Simulation summary

Task: estimate the r²SCAN+rVV10 result for the reaction MoOF4 → MoOF3* + F* (with one of the surface's OH pulled off it and onto the Mo) on amorphous Al2O3 with 7.2 OH per nm² (1.11 nm² cell) (remark: one patch of a glass that a learned potential made; the slab has a lower form).
Answer: dTS(Mo–O) of the bond formed in the reaction 1.97 Å, dTS(F–Al) of the bond formed in the reaction 1.83 Å, dTS(Mo–F) of the bond cleaved in the reaction 2.15 Å and lower bound on the imaginary frequency of the transition state 29 cm⁻¹